First-principles data

BaCaZnBiAs (Cmc2₁) / HISS (remark: doubtful: the cell and its end members may not have kept one structure) / mixing energy relative to BaCaZnBi₂ and BaCaZnAs₂ in the Cmc21 structure 27.36 meV atom⁻¹